{"compound": "In₄BiTe₂", "space_group": "I4₁/amd, tetragonal", "method": "Meep, on r2SCAN+rVV10", "wire-grid extinction ratio at 193 nm [dB]": 7.7, "wire-grid transmittance at 193 nm [%]": 24}